DFT results

BaSrAlNbO6 [F-43m, No. 216]
functional: PET-OMat-S (machine-learned potential)
remark: doubtful: the cell and its end members may not have kept one structure
mixing energy relative to Sr2AlNbO6 and Ba2AlNbO6 in the Fm-3m structure: 7.67 meV per atom